Simulation summary

Crystal, Space group, Method, Result
TbHo3S6, P2_1/m, r²SCAN, minimum Ho–S interatomic distance 2.64 angstrom; minimum Tb–S interatomic distance 2.81 angstrom
AgPdZr2F11, C2/m, r²SCAN, minimum Zr–F interatomic distance 1.95 angstrom; minimum Pd–F interatomic distance 2.17 angstrom; minimum Ag–F interatomic distance 2.35 angstrom
BaSrPd, P3m1, r²SCAN+rVV10, minimum Sr–Pd interatomic distance 3.05 angstrom; minimum Ba–Pd interatomic distance 3.11 angstrom
AlTaO4, C2/m, r²SCAN, minimum Ta–O interatomic distance 1.81 angstrom; minimum Al–O interatomic distance 1.82 angstrom
InP3, R-3m, r²SCAN, first-neighbor distance r(P–P) 2.20 angstrom; minimum In–P interatomic distance 2.66 angstrom
Bi2S6O21, P-1, r²SCAN+rVV10, minimum S–O interatomic distance 1.42 angstrom; minimum Bi–O interatomic distance 2.39 angstrom
Ni5O4(AsO4)2, C2, r²SCAN+U, minimum As–O interatomic distance 1.68 angstrom; minimum Ni–O interatomic distance 1.85 angstrom
chalcostibite CuSbS2, Pnma, r²SCAN+rVV10, minimum Cu–S interatomic distance 2.27 angstrom; minimum Sb–S interatomic distance 2.44 angstrom
UNBr, P4/nmm, r²SCAN+rVV10, minimum U–N interatomic distance 2.29 angstrom; minimum U–Br interatomic distance 3.23 angstrom
HgGaSbTe, R3m, r²SCAN+rVV10, minimum Ga–Te interatomic distance 2.64 angstrom; minimum Ga–Sb interatomic distance 2.68 angstrom; minimum Hg–Sb interatomic distance 2.73 angstrom
YSc2Ru, P4/mmm, r²SCAN, minimum Sc–Ru interatomic distance 2.76 angstrom; first-neighbor distance r(Y–Y) 3.26 angstrom
Ba3RuO7, P4/mbm, r²SCAN, minimum Ru–O interatomic distance 1.85 angstrom; minimum Ba–O interatomic distance 2.68 angstrom